Computed values

When Nb2WTiC4 [P3m1] is calculated with PBEsol (remark: doubtful: the cell is unstable against strain in DFT), the elastic constant C11 is 509.0 GPa, the elastic constant C12 is 172.9 GPa, the elastic constant C13 is 147.1 GPa, the elastic constant C33 is 729.3 GPa and the elastic constant C44 is -24.61 GPa.
When ordered Mg0.5Hg0.25Zn0.25Se [R3m] is calculated with PBE0-1/3, the calculated smallest direct gap is 2.656 eV.
We ran vdW-DF-cx on ScVF6 [Fm-3m] and found that its volume is 15 Å³ per atom.
When CsNaPH [P3m1] (under 1 GPa) is calculated with PBEsol, the volume is 25 Å³ per atom.
We ran r2SCAN on Cs2CaI2Cl2 [I4/mmm] and found that its volume is 47 Å³ per atom.
When Y6MoO12 [R-3] is calculated with r2SCAN, the formation energy is -3.6 eV per atom.
We ran MACE-MPA-0 (machine-learned potential) on LiSr2AgAs2 [P-6m2] and found that its shear modulus (Hill average) is 30.11 GPa, its Young's modulus (Hill average) is 74.31 GPa, its elastic constant C11 is 105.1 GPa, its elastic constant C12 is 33.32 GPa, its elastic constant C13 is 26.35 GPa and its elastic constant C33 is 57.36 GPa.
We ran SevenNet-0 (machine-learned potential) on ordered Mg1.75Zn0.25Ge [P-43m] (remark: without LO-TO splitting) and found that its highest zone-center phonon is 255 cm⁻¹.
When La3YAs4 [Cmmm] (on the lattice of La3YSb4) is calculated with HSE06 (remark: without LO-TO splitting), the highest zone-center phonon is 153 cm⁻¹.
We ran DD-RSH-CAM on barium selenide [R3m] (cell parameters taken from BaTe) and found that its calculated band gap is 3.4 eV. As measured, unstrained BaSe (NaCl type, Fm-3m) has a band gap of 3.42 eV (single crystal, 2 K, indirect, X conduction band to Gamma valence band).
We ran HSE06 on B2 ScAl [Pm-3m] and found that its density of states within about 0.4 eV of the Fermi level is 0.334 states/eV per atom.
We ran LDA on K2Na2TiTe4 [C222] (+1% equibiaxial strain in (100)) and found that its calculated smallest direct gap is 1.250 eV.
When gold difluoride [Cmce] is calculated with LDA, the density of states within about 0.4 eV of the Fermi level is 0.419 states/eV per atom.
When boron nitride [F-43m] (+3.6% [001] uniaxial strain) is calculated with HSE06, the calculated band gap is 5.4 eV. In experiments on unstrained BN (cubic, F-43m), the band gap is 6.4 eV.
When ZrW2C [P63/mmc] is calculated with SCAN+rVV10, the density of states within about 0.2 eV of the Fermi level is 0.703 states/eV per atom.
We ran HSEsol on Ti2Ir2Rh3Pt [Fmmm] and found that its density of states within about 0.4 eV of the Fermi level is 0.416 states/eV per atom, its highest zone-centre vibration of the computed cell is 277.8 cm⁻¹ and its energy of mixing from TiIrPt2 and TiIrRh2 in the P4/mmm structure is -31.56 meV/atom.
We ran HSE06 on ordered Ti0.2Zr0.8 [R-3m] and found that its lowest optical phonon at the zone centre (negative if imaginary) is -113.9 cm⁻¹.
When rock-salt BaO [Fm-3m] (+2.4% biaxial strain in the (001) plane) is calculated with PBEsol, the calculated band gap is 1.7 eV. In the lab, unstrained BaO (cubic, Fm-3m) shows a band gap of 3.8 eV (300 K).
We ran HSE06 on CoAuSn4 [P4/mmm] and found that its formation energy is 0.1 eV per atom.
When SnPtO4 [Cmmm] is calculated with PBEsol, the volume is 12 Å³ per atom.
When InGa5P3As3 [P3m1] is calculated with HSE06, the calculated smallest direct gap is 1.115 eV.
When Ni4CuAgAl6 [C2/m] is calculated with MACE-MPA-0 (machine-learned potential), the volume is 13 Å³ per atom.
We ran SCAN+rVV10 on Sc2MgSe4 [R3m] and found that its electron effective mass is 1.10 electron masses.
We ran vdW-DF3-opt1 on ZrSnPt3Se10 [P3m1] and found that its formation energy is -0.6 eV per atom.
When W2HfSi2C5 [P3m1] is calculated with SCAN+rVV10, the volume is 12 Å³ per atom.
When TaPt6Si4 [P-6m2] is calculated with PBEsol, the bulk modulus is 223 GPa.
We ran PBEsol on Mg8Ir2MnCu [P422] (remark: not the ground state) and found that its magnetic moment is 0.4 μB per atom.
When La2GaTe [R-3m] is calculated with PBEsol, the lowest optical phonon at the zone centre (negative if imaginary) is 95.14 cm⁻¹, the resistivity from phonons at 300 K (in the basal plane) is 80.34 μΩ cm, the resistivity from phonons at 300 K (along c) is 197.3 μΩ cm, the electron-phonon coupling constant λ is 0.541 and the electrons' mean free path at 300 K is 2.808 nm.
When Te2As2S [R-3m] (under 1 GPa) is calculated with HSE06+D3(BJ), the calculated band gap is 0.8 eV.
When CuCd2AlS4 [I-4] is calculated with TASK, the calculated band gap is 2.1 eV.
We ran r2SCAN on Ta3MnRh4 [I4/mmm] (remark: without LO-TO splitting) and found that its highest zone-center phonon is 232 cm⁻¹.
We ran PBEsol on ScHfP2 [P4/mmm] and found that its formation energy is -1.5 eV per atom.